Simulation summary

Within r2SCAN+rVV10, LiNiSe<sub>2</sub> in P-3m1, No. 164 is found to have a volume of 16.9 Å³ per atom.